Calculated properties

* Sc2RhIn (Fm-3m): r2SCAN+rVV10 ratio of the second-greatest to the greatest of the three principal plasma energies 1, share of sunlight that a flat surface absorbs 46 %, transmittance of daylight through a film 10 nm thick 50 %, plasmonic quality −ε1/ε2 at 633 nm 0.00, reflectance at 633 nm 26 %, contrast of the reflectance between polarisations at 633 nm 0 points
* YHfN (P6̄m2, #187): DFT-r2SCAN ratio of the second-greatest to the greatest of the three principal plasma energies 1, share of sunlight that a flat surface absorbs 52 %, transmittance of daylight through a film 10 nm thick 36 %, plasmonic quality −ε1/ε2 at 633 nm 0.00, reflectance at 633 nm 47 %, contrast of the reflectance between polarisations at 633 nm 17 points
* Nb₂CuAl₃ (R3̄m, #166): DFT-r2SCAN ratio of the second-greatest to the greatest of the three principal plasma energies 0.89, share of sunlight that a flat surface absorbs 44 %, transmittance of daylight through a film 10 nm thick 20 %, plasmonic quality −ε1/ε2 at 633 nm 0.00, reflectance at 633 nm 54 %, contrast of the reflectance between polarisations at 633 nm 5 points
* CsCl-type LaIn (Pm-3m): DFT-r2SCAN ratio of the second-greatest to the greatest of the three principal plasma energies 1, share of sunlight that a flat surface absorbs 38 %, transmittance of daylight through a film 200 nm thick 0.00 %, plasmonic quality −ε1/ε2 at 555 nm 0.31, reflectance at 555 nm 61 %, contrast of the reflectance between polarisations at 555 nm 0 points
* BaPdGe₂ (Cmcm, #63): DFT-r2SCAN ratio of the second-greatest to the greatest of the three principal plasma energies 0.82, share of sunlight that a flat surface absorbs 46 %, transmittance of daylight through a film 10 nm thick 40 %, plasmonic quality −ε1/ε2 at 633 nm 0.15, reflectance at 633 nm 50 %, contrast of the reflectance between polarisations at 633 nm 14 points
* Ta₄GeB (P4/mcc, #124): DFT-r2SCAN ratio of the second-greatest to the greatest of the three principal plasma energies 0.61, share of sunlight that a flat surface absorbs 45 %, transmittance of daylight through a film 10 nm thick 19 %, plasmonic quality −ε1/ε2 at 633 nm 0.00, reflectance at 633 nm 54 %, contrast of the reflectance between polarisations at 633 nm 1 points
* Mn₃Fe₂Si₃ (P6₃/mcm, #193): DFT-r2SCAN ratio of the second-greatest to the greatest of the three principal plasma energies 0.60, share of sunlight that a flat surface absorbs 46 %, transmittance of daylight through a film 10 nm thick 24 %, plasmonic quality −ε1/ε2 at 633 nm 0.00, reflectance at 633 nm 54 %, contrast of the reflectance between polarisations at 633 nm 2 points
* Rh₂HfSi (Cmcm, #63): DFT-r2SCAN ratio of the second-greatest to the greatest of the three principal plasma energies 0.63, share of sunlight that a flat surface absorbs 47 %, transmittance of daylight through a film 10 nm thick 23 %, plasmonic quality −ε1/ε2 at 633 nm 0.00, reflectance at 633 nm 54 %, contrast of the reflectance between polarisations at 633 nm 10 points
* MnFe₂Co₃ (P3̄m1, #164): DFT-r2SCAN ratio of the second-greatest to the greatest of the three principal plasma energies 0.87, share of sunlight that a flat surface absorbs 42 %, transmittance of daylight through a film 10 nm thick 20 %, plasmonic quality −ε1/ε2 at 633 nm 0.00, reflectance at 633 nm 56 %, contrast of the reflectance between polarisations at 633 nm 4 points
* Heusler-type trimanganese silicide: DFT-r2SCAN ratio of the second-greatest to the greatest of the three principal plasma energies 1, share of sunlight that a flat surface absorbs 50 %, transmittance of daylight through a film 10 nm thick 25 %, plasmonic quality −ε1/ε2 at 532 nm 0.00, reflectance at 532 nm 48 %, contrast of the reflectance between polarisations at 532 nm 0 points
* CaCu5-type lanthanum pentanickel (P6/mmm, #191): DFT-r2SCAN ratio of the second-greatest to the greatest of the three principal plasma energies 0.82, share of sunlight that a flat surface absorbs 37 %, transmittance of daylight through a film 10 nm thick 20 %, plasmonic quality −ε1/ε2 at 250 nm 0.23, reflectance at 250 nm 43 %, contrast of the reflectance between polarisations at 250 nm 4 points
* PuRh2Si2 (I4/mmm): DFT-r2SCAN ratio of the second-greatest to the greatest of the three principal plasma energies 0.93, share of sunlight that a flat surface absorbs 44 %, transmittance of daylight through a film 10 nm thick 28 %, plasmonic quality −ε1/ε2 at 633 nm 0.18, reflectance at 633 nm 57 %, contrast of the reflectance between polarisations at 633 nm 10 points
* BaPtGe₃ (I4mm, #107): DFT-r2SCAN ratio of the second-greatest to the greatest of the three principal plasma energies 1, share of sunlight that a flat surface absorbs 43 %, transmittance of daylight through a film 10 nm thick 26 %, plasmonic quality −ε1/ε2 at 633 nm 0.00, reflectance at 633 nm 50 %, contrast of the reflectance between polarisations at 633 nm 3 points
* LaMg3Ir (P21/m): DFT-r2SCAN ratio of the second-greatest to the greatest of the three principal plasma energies 0.78, share of sunlight that a flat surface absorbs 36 %, transmittance of daylight through a film 10 nm thick 26 %, plasmonic quality −ε1/ε2 at 633 nm 0.38, reflectance at 633 nm 62 %, contrast of the reflectance between polarisations at 633 nm 6 points
* Hf₄AlC₂ (Cmcm, #63): DFT-r2SCAN ratio of the second-greatest to the greatest of the three principal plasma energies 0.61, share of sunlight that a flat surface absorbs 51 %, transmittance of daylight through a film 10 nm thick 33 %, plasmonic quality −ε1/ε2 at 633 nm 0.00, reflectance at 633 nm 44 %, contrast of the reflectance between polarisations at 633 nm 3 points
* Bi₃AsTe₂ (C2/c, #15): r2SCAN+rVV10 ratio of the second-greatest to the greatest of the three principal plasma energies 0.69, share of sunlight that a flat surface absorbs 19 %, transmittance of daylight through a film 200 nm thick 0.00 %, plasmonic quality −ε1/ε2 at 555 nm 1.69, reflectance at 555 nm 83 %, contrast of the reflectance between polarisations at 555 nm 4 points
* bct tin (I4/mmm, #139): DFT-r2SCAN ratio of the second-greatest to the greatest of the three principal plasma energies 1, share of sunlight that a flat surface absorbs 13 %, transmittance of daylight through a film 200 nm thick 0.00 %, plasmonic quality −ε1/ε2 at 555 nm 1.85, reflectance at 555 nm 87 %, contrast of the reflectance between polarisations at 555 nm 3 points
* Zr₅Rh₂ (C2/c, #15): DFT-r2SCAN ratio of the second-greatest to the greatest of the three principal plasma energies 0.90, share of sunlight that a flat surface absorbs 40 %, transmittance of daylight through a film 200 nm thick 0.00 %, plasmonic quality −ε1/ε2 at 555 nm 0.06, reflectance at 555 nm 55 %, contrast of the reflectance between polarisations at 555 nm 6 points
* B2 ScCu (Pm3̄m, #221): r2SCAN+rVV10 ratio of the second-greatest to the greatest of the three principal plasma energies 1, share of sunlight that a flat surface absorbs 39 %, transmittance of daylight through a film 10 nm thick 54 %, plasmonic quality −ε1/ε2 at 633 nm 0.42, reflectance at 633 nm 48 %, contrast of the reflectance between polarisations at 633 nm 0 points
* La2O (P4/mmm): DFT-r2SCAN ratio of the second-greatest to the greatest of the three principal plasma energies 0.97, share of sunlight that a flat surface absorbs 27 %, transmittance of daylight through a film 10 nm thick 33 %, plasmonic quality −ε1/ε2 at 633 nm 1.11, reflectance at 633 nm 73 %, contrast of the reflectance between polarisations at 633 nm 4 points
* Li₂SrZn₂Si₂ (R3̄m, #166): DFT-r2SCAN ratio of the second-greatest to the greatest of the three principal plasma energies 1, share of sunlight that a flat surface absorbs 54 %, transmittance of daylight through a film 10 nm thick 21 %, plasmonic quality −ε1/ε2 at 633 nm 0.00, reflectance at 633 nm 46 %, contrast of the reflectance between polarisations at 633 nm 3 points
* RuRh₂ (I4/mmm, #139): r2SCAN+rVV10 ratio of the second-greatest to the greatest of the three principal plasma energies 1, share of sunlight that a flat surface absorbs 18 %, transmittance of daylight through a film 10 nm thick 8 %, plasmonic quality −ε1/ε2 at 1550 nm 0.93, reflectance at 1550 nm 90 %, contrast of the reflectance between polarisations at 1550 nm 2 points
* HfNb3C4 (Cmmm): DFT-r2SCAN ratio of the second-greatest to the greatest of the three principal plasma energies 0.99, share of sunlight that a flat surface absorbs 43 %, transmittance of daylight through a film 10 nm thick 45 %, plasmonic quality −ε1/ε2 at 633 nm 0.09, reflectance at 633 nm 43 %, contrast of the reflectance between polarisations at 633 nm 4 points
* Y2GeAs (Cmcm): r2SCAN+rVV10 ratio of the second-greatest to the greatest of the three principal plasma energies 0.63, share of sunlight that a flat surface absorbs 58 %, transmittance of daylight through a film 10 nm thick 36 %, plasmonic quality −ε1/ε2 at 633 nm 0.00, reflectance at 633 nm 34 %, contrast of the reflectance between polarisations at 633 nm 2 points
* Cu₅Sn₂Te₇ (C2, #5): r2SCAN+rVV10 ratio of the second-greatest to the greatest of the three principal plasma energies 1, share of sunlight that a flat surface absorbs 66 %, transmittance of daylight through a film 200 nm thick 0.00 %, plasmonic quality −ε1/ε2 at 555 nm 0.00, reflectance at 555 nm 29 %, contrast of the reflectance between polarisations at 555 nm 0 points
* Er₃Co₂Ge₄ (C2/m, #12): DFT-r2SCAN ratio of the second-greatest to the greatest of the three principal plasma energies 0.85, share of sunlight that a flat surface absorbs 48 %, transmittance of daylight through a film 10 nm thick 29 %, plasmonic quality −ε1/ε2 at 633 nm 0.00, reflectance at 633 nm 47 %, contrast of the reflectance between polarisations at 633 nm 11 points
* Pr₂BiN (P4/nmm, #129): DFT-r2SCAN (remark: only rough, in a semimetal) ratio of the second-greatest to the greatest of the three principal plasma energies 0.93
* Cu₂ZnSnTe₃Se (Cm, #8): r2SCAN+rVV10 (remark: only rough, in a semimetal) ratio of the second-greatest to the greatest of the three principal plasma energies 0.73
* YMg2Pd5 (I4/mmm): DFT-r2SCAN ratio of the second-greatest to the greatest of the three principal plasma energies 0.87, share of sunlight that a flat surface absorbs 42 %, transmittance of daylight through a film 10 nm thick 27 %, plasmonic quality −ε1/ε2 at 633 nm 0.00, reflectance at 633 nm 50 %, contrast of the reflectance between polarisations at 633 nm 7 points
* V₃P (P4₂/n, #86): DFT-r2SCAN ratio of the second-greatest to the greatest of the three principal plasma energies 1, share of sunlight that a flat surface absorbs 39 %, transmittance of daylight through a film 10 nm thick 17 %, plasmonic quality −ε1/ε2 at 633 nm 0.02, reflectance at 633 nm 59 %, contrast of the reflectance between polarisations at 633 nm 5 points
* Mg₃Pd₄Bi (Im3̄m, #229): DFT-r2SCAN ratio of the second-greatest to the greatest of the three principal plasma energies 1, share of sunlight that a flat surface absorbs 27 %, transmittance of daylight through a film 10 nm thick 48 %, plasmonic quality −ε1/ε2 at 633 nm 1.59, reflectance at 633 nm 75 %, contrast of the reflectance between polarisations at 633 nm 0 points
* Fe₅SiB₂ (I4/mcm, #140): DFT-r2SCAN ratio of the second-greatest to the greatest of the three principal plasma energies 0.92, share of sunlight that a flat surface absorbs 42 %, transmittance of daylight through a film 10 nm thick 26 %, plasmonic quality −ε1/ε2 at 633 nm 0.07, reflectance at 633 nm 54 %, contrast of the reflectance between polarisations at 633 nm 1 points